Computed values

- Pd₅Au₄Ag₂ intermetallic [P-1], (010) slab, 14.5 Å thin film: HSE (remark: doubtful: it includes the strain energy of another functional's geometry) surface energy γ 1.28 J m-2
- SrCo₂Ga₅ intermetallic [Immm], (100) slab, 7.9 Å thin film: HSE12 (remark: doubtful: it includes the strain energy of another functional's geometry) surface energy γ 1.29 J m-2
- In2Sn7 [P-31m], (10-10) surface, 9.8 Å film: vdW-DF-cx (remark: doubtful: it includes the strain energy of another functional's geometry) surface energy γ 0.61 J m-2
- nickel copper tin antimonide Ni₆Cu₃Sn₂Sb [P-3m1], (10-10) slab, 7.2 Å thin film: r²SCAN surface energy γ 1.36 J m-2
- titanium vanadium carbide Ti₃V₂C₅ [C2/m], (010) slab, 8.4 Å thin film: GGA-PBEsol surface energy γ 1.65 J m-2
- CaSbF₆(10-10) surface [R-3], 8.7 Å thin film: HSE (remark: doubtful: it includes the strain energy of another functional's geometry) surface energy γ -0.05 J m-2
- CdZn2STe2 [I-4m2], (100) surface, 4.2 Å film: r²SCAN surface energy γ 0.25 J m-2
- ScAuSn [P63mc], (10-10) surface, 7.8 Å film: HSE (remark: doubtful: it includes the strain energy of another functional's geometry) surface energy γ 1.40 J m-2
- YMn₂PN(100) surface [Cmcm], 7.1 Å thin film: r²SCAN surface energy γ 1.71 J m-2
- In₃B₂PAs₄(100) surface [Imm2], 7.6 Å thin film: GGA-PBEsol surface energy γ 0.43 J m-2
- CaMgAgGa intermetallic [F-43m], (110) slab, 7.3 Å thin film: HSE (remark: doubtful: it includes the strain energy of another functional's geometry) surface energy γ 0.70 J m-2
- ZrPd2Cu [I4/mmm], (100) surface, 5.9 Å film: HSE (remark: doubtful: it includes the strain energy of another functional's geometry) surface energy γ 1.99 J m-2
- calcium tin selenide Ca₃SnSe₄ [P4/mmm], (110) slab, 8.8 Å thin film: r²SCAN+SOC surface energy γ 0.41 J m-2
- Ti4Ru5Si [P4/mmm], (101) surface, 11.9 Å film: r²SCAN surface energy γ 3.08 J m-2
- Rh₄Pd intermetallic [Immm], (001) slab, 6.7 Å thin film: r²SCAN surface energy γ 2.60 J m-2
- cubic Ca₂Sn(110) surface, 10.6 Å thin film: HSE (remark: doubtful: it includes the strain energy of another functional's geometry) surface energy γ 0.64 J m-2